DFT results

Formula & Space group & Case & Functional & Remark & Result \\
\hline
zirconium diboride & P6/mmm & Zn diffusion via vacancies, substituting for Zr, as a complex with a vacant Zr site & r²SCAN & not checked against measurements; may not be converged with the cell's size & solute–vacancy binding energy (positive = attractive) -0.15 eV \\
low-density amorphous structure of InGaZnO$_{4}$ at 4.75 grams per cubic centimetre & - & H atom (of a hydroxyl; nearest O at 0.967 and 2.42 Å; its O has Ga at 1.88 Å (which has 4 O), In at 2.14 Å (4 O)) at two interstitial H from a split H2 (charge 0; as one H on metal and a hydroxyl; the metals nearest to either H are Zn at 1.9 Å, In at 1.9 Å, Ga at 2.4 Å, In at 2.5 Å and Zn at 3.2 Å) & r²SCAN & such values missed their lab check, which had only other elements; a learned potential made the glass & ²H C_Q 0.296 MHz; EFG tensor asymmetry 0.10 \\
gallium nitride & - & substitutional Al on the Ga site adjacent to substitutional B on the Ga site, charge +1, spin 1/2, about Cs symmetry, nucleus: B with 3 N at 1.53 Å, part of the defect, 2.77 Å from the atom with the most spin & DD-PBE0 on HSE06 geometries & - & isotropic component of the boron-11 hyperfine interaction 0.25 MHz; b(¹¹B) (A∥ = a + 2b) 0.61 MHz; C$_{Q}$(¹¹B) 3.63 MHz; net spin within the atom's Voronoi cell 0.000 electrons \\
alpha-Al2O3 & R-3c & Ca on Al's site next to Cl on O's site, charge +1, spin 1/2, about C1 symmetry, nucleus: Al with 6 O at 1.78 to 2.22 Å, 2.22 Å from the atom with the most spin & HSE06 & - & ²⁷Al quadrupolar coupling constant -7.65 MHz; asymmetry parameter of the electric-field-gradient (EFG) tensor 0.73; net spin within the atom's Voronoi cell -0.007 electrons; local s-channel spin population (PAW-sphere projection) -0.003 electrons; p-projected spin magnetization within the atom's PAW sphere -0.004 electrons; N$_{d}$↑ − N$_{d}$↓ in the atom's PAW sphere -0.001 electrons \\
m-HfO$_{2}$(001) on a-SiO$_{2}$ & - & O atom (bonded to 1 Si at 1.61 Å and 2 Hf at 2.20 to 2.21 Å; 2.4 Å from the defect's centre; 0.1 Å into the amorphous SiO2 from the interface) at an O vacancy (charge 0; 0.7 Å into the monoclinic HfO2 from the interface) in a stack & HSE06 ΔSCF & atoms' shifts narrowly missed their lab check; one small model of the interface; includes this model's interface dipole & O 1s XPS peak shift on the binding-energy scale, measured from the mean position inside the defect-free monoclinic-phase HfO$_{2}$ 0.94 eV \\
IrSi & Pnma & F trapped at a vacancy of Si & r²SCAN & not checked against measurements & log10 of the vacancy concentration per host atom required to trap 50% of the F at 100 °C -30.6; log10 of the vacancy concentration per host atom required to trap 50% of the F at 400 °C -17.3; log10 of the vacancy concentration per host atom required to trap 50% of the F at 800 °C -11.1 \\
bare 2×1-reconstructed diamond(100) with symmetric dimers & - & etch step NF3(g) → F (on 1 C) + NF2 (near the surface, with no covalent bond to it) (NF3 breaking its N-F bond), 1.01 nm² slab model & r²SCAN+rVV10 & a structure isn't fully relaxed; r2SCAN+rVV10's magnetism here may be an artefact; charges from the smooth valence density & overall Bader (AIM) charge on the atoms of gas-phase origin with the products adsorbed on the surface -0.69 e \\
Ta2N & P-31m & P migration by the interstitial mechanism, at rest P takes a site of N and pushes that atom out, in the fastest direction, within the (001) plane & r²SCAN+rVV10 + harmonic transition-state theory on rescaled r²SCAN geometries and vibrations & not checked against measurements; the lowest interstitial has a host atom off its site, which may take a high barrier to reach; in the undisturbed crystal it would dissolve less, bind to vacancies more strongly and perhaps move faster; one saddle of the network is mostly a move of host atoms, with an assumed prefactor; reaching this path from the most stable site may cost more & log₁₀[D(100 °C)/(m² s⁻¹)] -41.9; log₁₀[D(400 °C)/(m² s⁻¹)] -26.2; log₁₀[D(800 °C)/(m² s⁻¹)] -18.9; effective activation energy of diffusivity, −k$_{B}$ d(ln D)/d(1/T), at 400 °C 2.60 eV; log10 of the diffusion pre-exponential factor D$_{0}$ (m²/s) at 400 °C -6.7 \\
cuprous oxide & Pn-3m & substitutional Rh on the Cu site & r²SCAN & - & rhodium Bader net charge at a total defect charge of +1 0.35 e; rhodium Bader net charge at a total defect charge of -1 0.00 e \\
a Ga vacancy near the interface of SiO2 on GaN(1-100) & - & 6.2 Å into the GaN from interface 2, at a site bonded to 4 N & HSE06 & one site in one model & total spin magnetic moment (q = 0) 3 μ_B; R$_{min}$(N-N) across the vacancy (charge 0) 3.42 Å; max. Hirshfeld spin per atom (N, q = 0) 0.65 μ_B \\
Ru(CO) adsorbed on Ru/Si-terminated CsCl-type RuSi(110) precovered with 8.2 SiCl per nm² & - & lateral cell area: 0.97 nm² & rev-vdW-DF2 & the layer rearranges into a higher form than its reference, and a lower one may exist; the layer has a lower arrangement that the search missed; the search may have missed a lower arrangement of the layer; the layer is metastable & d(Ru_ads–Si_surf), shortest 2.54 Å; nearest-neighbour distance from adsorbate Ru to surface Ru 2.92 Å; Ru-C bond length of the adsorbed species 1.91 Å; C-O bond length of the adsorbed species 1.15 Å \\
(101)-oriented alpha-cristobalite SiO$_{2}$ with a silanol number of 4.9 OH/nm2 (all single silanols) & - & reaction O-AlCl2* + H2 → O-AlHCl* + HCl (co-reactant's ligand exchange; following O-H* + AlCl3 → O-AlCl2* + HCl; the grafted Al is bonded to one O and one OH of the surface), lateral cell size 1.63 nm² & HSE06-D3(BJ)//r²SCAN+rVV10 & - & computed electronic gap of the thin slab model with its surface states prior to the reaction step 7.32 eV; highest occupied level of the slab relative to the vacuum level before the reaction -9.05 eV; E$_{LUMO}$ of the slab vs. vacuum (before the step) -1.74 eV; computed E$_{gap}$ (thin slab, incl. surface states, TS) 6.65 eV; computed band gap of the thin slab after the reaction step (surface states included, any gas-phase product removed) 6.98 eV; highest occupied level of the slab relative to the vacuum level after the reaction and removal of any gaseous product -8.55 eV \\
HI/monoclinic ZrO$_{2}$(-111) adsorption system, bare surface & - & not dissociated, surface concentration 0.75E14 cm-2 & rev-vdW-DF2//r²SCAN+rVV10 & not checked against measurements; at best metastable, as a reacted form is lower in r2SCAN+rVV10 & adsorbate binding energy E$_{b}$ (more negative = stronger binding) -0.45 eV \\
zircon (ZrSiO$_{4}$) & - & substitutional P on the Si site, charge 0, spin 1/2, about Cs symmetry, nucleus: O with 1 Si at 1.63 Å and 2 Zr at 2.09 to 2.33 Å, 2.33 Å from the atom with the most spin & HSE06 & this charge is never the stable one & principal component of A(¹⁷O) with the smallest absolute value 0.09 MHz; ¹⁷O A-tensor eigenvalue of intermediate magnitude 1.98 MHz; ¹⁷O HFC principal value A$_{ii}$ (greatest in magnitude) 2.09 MHz; core-polarization contribution to the ¹⁷O isotropic hyperfine coupling constant 0.01 MHz \\
SiBrI$_{3}$* → SiI$_{3}$* + Br* on Si-terminated ZrSi$_{2}$(021) (c < a < b) & - & - & harmonic transition-state theory on r²SCAN+rVV10//rev-vdW-DF2 & the same calculation in rev-vdW-DF2 missed its lab check on barriers; an adsorbed state has a lower form, perhaps behind a barrier; the surface itself rearranges; only an estimate, as no saddle converged & lg(k$_{fwd}$/s⁻¹) at 200 °C 10.1; lg(k$_{fwd}$/s⁻¹) at 300 °C 10.3; lg(k$_{fwd}$/s⁻¹) at 400 °C 10.5 \\
bare Co(0001) & - & ordered monolayer of the carboxylic acid C11H5F17O2 (R-COOH → RCOO* + ½ H2, R = 1H,1H,2H,2H-perfluorodecyl), 3.81 molecules per nm², 2 per cell & r²SCAN+rVV10 on rev-vdW-DF2 geometries & not checked against measurements & substrate workfunction (WF) before SAM deposition 5.12 eV \\